tetragonal IrO₂ (space group P4₂/mnm), V_O–Ar complex, argon with 3 Ir and 6 O in its coordination shell | r2SCAN | closest Ar-Ir contact 2.19 Å | closest Ar-O contact 2.61 Å | Ar–vacancy distance (vacancy on the nearest ideal O site) 0.42 Å